DFT results

r2SCAN predicts that a Zn atom (bonded to 4 O; 3.52 Å from the defect) at an O vacancy (charge 0; the missing O was bonded to 1 In, 1 Ga and 1 Zn; nearest metals Ga at 1.5 Å, In at 1.9 Å, Zn at 2.5 Å, Ga at 3.4 Å and Zn at 3.5 Å) in amorphous 2:1:1 indium-gallium-zinc oxide (remark: not checked against measurements; a learned potential made the glass; with the core hole its sign may differ) has an initial-state Zn 1s binding-energy shift (relative to its element's mean in the defect-free film) of -0.07 eV and an initial-state Zn 1s binding-energy shift (relative to the same atom without the defect) of 0.04 eV. RPBE ΔSCF on r2SCAN+rVV10 geometries gives a surface Ni atom (bonded to 4 Si, and to C and In of the adsorbate; 0.4 Å above the adsorbate-free surface's top heavy atom) beside intact adsorbed InMe3 on clean NiSi(010) surface (indexed in Pnma with b as the shortest axis) (at a coverage of 0.89/nm²) (remark: its lab check passed, but had no case like this; the thin slab distorts; the surface is metastable, as it has a lower form; partly dissociated, with a bond stretched by over 18%; its calibration, in a metal, may not carry over; at best metastable, as a reacted form is lower) a core-level Ni 2p3/2 binding energy (from the Fermi level, calibrated to one measured line) of 853.14 eV. transition-state theory on rev-vdW-DF2//r2SCAN+rVV10 gives the reaction O-H* + MoOCl4 → O-MoOCl3* + HCl on TiN(111) covered by a complete O layer continuing the N sublattice, with H on one third of the O atoms (supercell area 0.93 nm², p_gas = 10 Pa) (remark: not checked against measurements; with estimated vibrations) a Arrhenius activation energy of desorption of the gaseous product (250 °C) of 0.41 eV and a log10 of the rate constant of desorption of the gaseous product in s⁻¹ (250 °C) of 11.0. r2SCAN+rVV10 gives a full inhibitor layer of methanethiol (bound by MeSH → CH3S* + ½ H2) on Cu(111) (clean surface) (1.48 nm² supercell, coverage of 6.1 molecules/nm²) (remark: this method missed its lab check on layers' densities and losses) a mean reaction energy per molecule of -1.28 eV and a reaction energy of putting back the most weakly held molecule of -1.31 eV. PBEsol predicts that wurtzite AlN with oxygen substituted on 6.25% of anion sites and a compensating cation-vacancy concentration of 2.08% of cation sites ((0001)-oriented layer strained +1% along both in-plane axes, Al₄₇N₄₅O₃ cell) (remark: the same calculation in r2SCAN+rVV10 missed its lab check) has an electromechanical coupling kt² of 10.0 %. r2SCAN+rVV10 predicts that the reaction Si-CH3 + NH3 → Si-NH2 + CH4 of one molecule with one Si-CH3 bond in OSG (SiCOH) with one methyl group per three Si atoms (modeled as Si₃₀C₁₀O₅₅H₃₀) (one site picked for a low-lying TS, d(Si–C) = 1.83 Å, attacked Si bound to 3 O + 1 C, leaving C to 3 H + 1 Si, ∠Si–C–X = 110°, 111°, 112°) (remark: not checked against measurements; the glass is a bond-switching model) has an energy of the molecule beside the bond before it reacts (relative to the free gas and the empty glass) of 0.06 eV. HSE06 on r2SCAN+rVV10 geometries predicts that monoclinic Hf₀.₅Zr₀.₅O₂ (P21/c) (coherent with the (111) plane of the polar phase at 0% biaxial strain, in its own most stable orientation, one SQS supercell (Hf₁₆Zr₁₆O₆₄)) (remark: not checked against measurements; the monoclinic phase is strongly distorted) has a highest filled level relative to the polar Pca21 film's (aligned at the anions) of -0.19 eV and a lowest empty level relative to the polar Pca21 film's (aligned at the anions) of 0.08 eV. transition-state theory on rev-vdW-DF2//r2SCAN+rVV10 predicts that the reaction O-H* + Ru(EtCp)2 → O-Ru(EtCp)* + EtCpH (Ru(EtCp)2 = bis(ethylcyclopentadienyl)ruthenium) at a full inhibitor layer of acetic acid (bound by AcOH + OH* → C2H3O2* + H2O; 3.4 per nm²), less one molecule per cell, on amorphous WO3 with 4.1 OH per nm² (a model of tungsten's native oxide) (1.46 nm² cell, gas at 10 Pa) (remark: not checked against measurements; from a constrained structure, not a true saddle; its electronic state is in doubt; one patch of a glass that a learned potential made; the separated products may be too high; with estimated vibrations) has a log10 of the net rate per site in s⁻¹, ignoring competing reactions (150 °C) of -9.3, a log10 of the net rate per site in s⁻¹, ignoring competing reactions (250 °C) of -7.6 and a log10 of the net rate per site in s⁻¹, ignoring competing reactions (350 °C) of -6.6. r2SCAN+rVV10//rev-vdW-DF2 gives Sc(C₂H₅)Cl₂* → ScCl₂* + C₂H₅* on Al/Sc-terminated Al₃Sc(111) (remark: this method puts whole depositions too far uphill) a reaction energy (each species adsorbed separately) of 0.03 eV. rev-vdW-DF2 predicts that Al(CH₃)₃ adsorbed on Mo(110) with an F precoverage of 10.7 nm⁻² (supercell area of 1.12 nm²) (remark: the layer rearranges into a higher form than its reference, and a lower one may exist; the layer has a lower arrangement that the search missed) has a work function change on adsorption of -0.30 eV and a highest harmonic wavenumber of the adsorbate of 3048 cm-1. r2SCAN+rVV10 predicts that monoclinic HfO₂, space group P21/c, with In on 3.12% and Ta on 3.12% of cation sites (σ = 0, single SQS configuration, Hf₃₀InTaO₆₄) (remark: not checked against measurements) has a mean optical permittivity of 4.61. r2SCAN predicts that a substitutional Pd impurity at the Si site (PdSi) in beta-N₄Si₃ in #176 (spin magnetic moments of 3 and 2 μB in charge states -1 and -2, respectively) (remark: the spin is unsure; such energies were too low in their lab check) has a vertical emission energy if radiative (electron capture at charge -1) of 2.07 eV, a vertical photoionization energy (electron release from charge -2) of 3.42 eV, a vertical emission energy if radiative (hole capture at charge -2) of 1.57 eV and a vertical photoionization energy (hole release from charge -1) of 2.91 eV. r2SCAN ΔSCF predicts that a substitutional Si impurity at the Al site (SiAl) in alpha-Al₂O₃ in #167 (charge -1, atom: Al with 6 O at 1.99 to 2.05 Å and 1 Si at 2.35 Å, 2.3 Å from the defect) (remark: such values missed their lab check, which had only other elements) has a core-level Al 2p binding-energy shift (relative to the perfect crystal) of -0.76 eV, an initial-state part of the Al 2p shift (relative to the perfect crystal) of -0.38 eV and a final-state (screening) part of the Al 2p shift (relative to the perfect crystal) of -0.38 eV. rev-vdW-DF2//r2SCAN+rVV10 gives the removal of one surface atom as GeI(g) on Ge(111), with one H on each top Ge atom, after replacing 4.8 H per nm² by I (1.25 nm² cell) (remark: not checked against measurements; an upper bound) a removal energy (at the easiest site found, with any ligands taken from the surface) of 3.64 eV. ωB97M-V//ωB97X-D3(BJ) gives the breakup of the free negative ion B₂Cl₄⁻ into BCl₂BCl⁻ and Cl fragments (parent molecule: diboron tetrachloride) (remark: not checked against measurements; a ground state's spin is unsure) a dissociation energy at 0 K of 5.07 eV. scalar-relativistic LDA gives an isolated pair of neutral O and Na atoms (lowest electronic state found, relative to the separate atoms) (remark: not checked against measurements) an interaction energy (0.7 Å apart) of 73.52 eV, an interaction energy (0.8 Å apart) of 44.75 eV, an interaction energy (0.9 Å apart) of 28.87 eV, an interaction energy (1 Å apart) of 19.36 eV, an interaction energy (1.1 Å apart) of 12.50 eV and an interaction energy (1.2 Å apart) of 7.024 eV. PBE0-D3(BJ)//ωB97X-D3(BJ) gives the gas-phase dissociative ionization e⁻ + AuMe2(PMe3) → AuMe(PMe3)⁺ + CH3 + 2 e⁻ (remark: not checked against measurements) a thermochemical threshold energy at 0 K of 7.87 eV. r2SCAN predicts that MgAg2Cd in Fm-3m (remark: not checked against measurements) has a product ρλ of resistivity and mean free path (constant mean free path) of 9.37 ×10⁻¹⁶ Ω m². PBEsol on HSE06 geometries predicts that a substitutional Al impurity at the Si site (AlSi) in N₂OSi₂ in #36 (charge +1, spin 1, about C1 symmetry, nucleus: Al with 1 O at 1.67 Å and 3 N at 1.79 to 1.90 Å, part of the defect, 1.88 Å from the atom with the most spin) has a net spin on the atom (in its Voronoi cell) of -0.004 electrons. HSE06 on r2SCAN geometries gives bulk GaN (P63mc) in which germanium occupies 6.25% of the nitrogen positions (impurity density 2.7×10²¹ cm⁻³) (neutral dopants on a regular lattice, r2SCAN cell of the dopant-free crystal, SOC off) (remark: not checked against measurements) a magnetic moment per dopant of 0.78 μB, a magnetic moment on Ge of 0.24 μB and a magnetic moment on Ge's neighbors of 0.14 μB. PBE0-D3(BJ)/SMD//B3LYP-D4 with no outer waters predicts that the aqueous conversion of [MoO2(C2O4)(H2O)2] (distorted octahedral, singlet, ligand bound by 2 carboxyl O) to [MoO2(C2HO4)(OH)(H2O)] (octahedral, singlet, ligand bound by 2 carboxyl O, protonated at carboxyl O) (balanced by liquid water; ligand, in any protonation state: oxalate) (remark: not checked against measurements) has a standard Gibbs energy change at 25 °C of -8.6 kJ/mol. DD-PBE0 on HSE06 geometries predicts that the N–F complex (NC–FC) in 4H-CSi in #186 (4H polytype, charge +1, spin 1/2, on the hexagonal site of C and the quasi-cubic site of C, about C1 symmetry, nucleus: Si with 3 C at 1.87 to 1.98 Å, 3.21 Å from the atom with the most spin) (remark: this charge is never the stable one) has a net spin on the atom (in its Voronoi cell) of 0.101 electrons. HSE06 on r2SCAN geometries gives an H atom (neighbours In at 1.98 Å (which has 5 O), In at 2.18 Å (5 O); nearest O at 2.75 and 2.85 Å) at an O vacancy holding one H (charge +1; as H on metal; the missing O was bonded to 3 In; nearest metals In at 2.0 Å, In at 2.2 Å, In at 2.5 Å, In at 3.2 Å and In at 3.7 Å) in am-In₂O₃ (remark: such values missed their lab check, which had only other elements; a learned potential made the glass) a quadrupole coupling C_Q of ²H of 0.027 MHz and a field-gradient asymmetry η of 0.85. PBEsol ΔSCF on r2SCAN+rVV10 geometries predicts that a C atom (in C14H17Ru; bonded to 2 H and C, and to Ir of the surface) of the adsorbed product of the step Ru(EtCp)2 → C14H17Ru* + H* (Ru(EtCp)2 dissociates at a C-H bond of an ethyl's CH3) on Ir(111) slab with a p(2×2) array of O adatoms in threefold fcc positions (¼ monolayer) (at a coverage of 0.98/nm²) (remark: not checked against measurements; the product may have lower forms) has a core-level C 1s binding-energy shift (relative to C bonded to 2 H and 2 C in gaseous Ru(EtCp)2, after adding the adsorbate-free surface's work function) of -1.79 eV. ωB97X-D3(BJ) predicts that the transition state of the gas-phase reaction MoOCl4 + HOSiH2OSiH2OH → MoO(OSiH2OSiH2OH)Cl3 + HCl (singlet path; second reactant: a molecular model of a pair of neighbouring silanols; surface modeled: silica) has a H-Cl distance (forming bond) of 1.53 Å and a H-Cl Mayer bond order (forming bond) of 0.55. DD-PBE0 + transition-state theory with r2SCAN prefactors gives interstitial H in loosely packed, low-density amorphous InGaZnO₄ (4.75 g/cm³) (model 3 (168 atoms/cell)) (remark: a learned potential made the glass; the activation energy is too high, to judge by measurements) a log10 of the defect's diffusivity in cm²/s (charge +1, at 100 °C) of -24.2, a log10 of the defect's diffusivity in cm²/s (charge +1, at 200 °C) of -19.4, a log10 of the defect's diffusivity in cm²/s (charge +1, at 300 °C) of -16.3 and a log10 of the defect's diffusivity in cm²/s (charge +1, at 400 °C) of -14.1. r2SCAN+rVV10 predicts that a single Ir adatom on Co(0001) under 1.5% of biaxial compression (remark: not checked against measurements) has a hopping diffusion barrier in the easiest direction of 0.037 eV. r2SCAN+rVV10 gives polar orthorhombic (Pca21) ZrO₂ with Er on 6.25% of the cation sites and compensating vacancies on 1.56% of the O sites (zero stress, single Zr₃₀Er₂O₆₃ SQS, single domain, axis 1 ∥ long axis, axis 3 ∥ P (fluorite reference)) (remark: not checked against measurements) an elastic constant C44 of 82 GPa, an elastic constant C55 of 77 GPa and an elastic constant C66 of 112 GPa. HSE06 gives Cd on Sn's site in free-standing monolayer 1T-SnS2 (remark: such sites, shapes and spins missed their lab check) a net spin moment (charge -2) of 0.0 μB, a distance from the Cd atom to its nearest neighbour, S (charge -2) of 2.70 Å and a Bader charge of the Cd atom (charge -2) of 1.00 e. CCSD(T)//ωB97X-D3(BJ) gives the gas-phase ligand exchange SiH3N(CH3)2 + AlH3 → SiH4 + AlH2(N(CH3)2) (remark: not checked against measurements) an activation enthalpy at 298 K (from separated reactants, singlet path) of -45.3 kJ/mol. HISS predicts that regular Zn–O bond near the interface between amorphous InGaZnO₄ and amorphous HfO₂ on top of it (0.4 Å into the amorphous HfO2 from interface 1, total charge 0, reaction: among the atoms of Zn-O + HF, a step that breaks Ga-O, Ga-O, Zn-O, Zn-O, O-H, Hf-O and Hf-O and forms Zn-O, O-H and Hf-O) (remark: one path at one site in one model; not checked against measurements) has a reaction energy (final less initial state) of -0.37 eV. HSE06-D3(BJ)//r2SCAN+rVV10 with a ωB97M-V cluster correction gives the reaction H(g) + Cl* → HCl(g) (abstraction by a radical) at a surface Si atom on chlorine-terminated Si(001)-2×1 surface, in-plane strain +1.5% (positive = tensile) (2.44 nm² supercell) (remark: not checked against measurements) an adsorption energy before reaction (negative if bound) of 0.02 eV, a reaction energy (from the separated reactants to the separated products) of -0.29 eV, a reaction energy (from the separated reactants to the adsorbed products, before desorption) of -0.44 eV and a desorption energy of the gaseous product of 0.14 eV.